Calculated properties

We ran DFT (PBEsol) on Si$_{3}$C$_{2}$Sn [Cm] and found that its density of states within about 0.4 eV of the Fermi level is 0.137 states/eV per atom.
When Nb$_{5}$VMo$_{2}$ [C2] is calculated with SOGGA, the density of states within about 0.4 eV of the Fermi level is 1.040 states/eV per atom and the energy of mixing from V3Mo and Nb3Mo in the Immm structure is 23.76 meV/atom.
We ran PBEsol+SOC on IrNiCu$_{4}$ [P4/mmm] and found that its density of states within about 0.4 eV of the Fermi level is 0.814 states/eV per atom.
We ran hybrid DFT (HSE06) on Hf$_{3}$ScTi$_{4}$As$_{4}$ [I4mm] and found that its density of states within about 0.4 eV of the Fermi level is 0.411 states/eV per atom.